DFT-r2SCAN run on β-Ga2O3 [C2/m], Ta on Ga's site, octahedral Ga site, charge +2 finished: Ta–O distance (5th to 6th nearest O atoms) = 2.08 Å, bond-stretching force constant k between Ta and its 5th through 6th closest O atoms = 4.1 eV/Å²
DFT-r2SCAN run on bixbyite In2O3 [Ia-3], Ta on In's site, C2-symmetric In site, charge +2 finished: d(Ta–O) for the 2 closest O atoms = 1.96 Å, Ta–O bond-stretching force constant (2 nearest O neighbours) = 11.0 eV/Å², tantalum–oxygen separation for the 3rd to 4th closest neighbouring oxygen atoms = 1.97 Å, k_stretch(Ta–O) for the 3rd–4th nearest O = 10.4 eV/Å², Ta–O distance (5th to 6th nearest O atoms) = 2.13 Å, bond-stretching force constant k between Ta and its 5th through 6th closest O atoms = 2.8 eV/Å²
DFT-PBEsol run on rutile SnO2 [P42/mnm], Ta on Sn's site, charge +1 finished: d(Ta–O) for the 4 closest O atoms = 1.99 Å, Ta–O bond-stretching force constant (4 nearest O neighbours) = 7.5 eV/Å², Ta–O distance (5th to 6th nearest O atoms) = 2.01 Å, bond-stretching force constant k between Ta and its 5th through 6th closest O atoms = 5.9 eV/Å²